DFT results

SrFeO4 (P21/c) by DFT-r2SCAN => density 4.06 g/cm³, energy above competing phases 42 meV/atom, cohesive energy 4.83 eV/atom
La6Pd7Se3 (P4/mmm), neutral Se vacancy, Se-rich by DFT-r2SCAN => formation energy 4.80 eV
iron ruthenium aluminum silicide (Fe2RuAl2Si3) (P-1) by DFT-HSE06 => calculated least direct gap 0.53 eV, calculated band gap with spin-orbit coupling 0.15 eV
SrBiZnVO6 (Pnma) by DFT-r2SCAN => shear modulus 30 GPa, Young's modulus 79 GPa